Calculated properties

| Crystal | Space group | System | Theory | Result | experimental value |
|---|---|---|---|---|---|
| NiAl2 | I4/mmm | +4.5% shear, axes [001] and [100] | PBE | calculated energy gap 0.00 eV | - |
| LiHZnP2O7 | P-1 | - | MACE-MPA-0 (machine-learned potential) | E_f -2.14 eV atom⁻¹ | - |
| titanium orthosilicate (TiSiO4) | P2 | uniaxially strained by -1.5% along [001] | PBEsol | E(ε) − E(0) 0.440 meV per atom; uniaxial stress (+ tensile, − compressive) -0.579 GPa | - |
| Sr2Fe2O5 | P4/mmm | - | PBE | density of electronic states g(E) within roughly 0.2 eV on either side of the Fermi level 0.315 states/eV per atom; spin polarization near E_F -74.74 %; maximum spin magnetic moment on a single atom 3.107 μB | Sr2Fe2O5 (Pnma): ordered moment 4.5 μB (for Fe, 77 K) |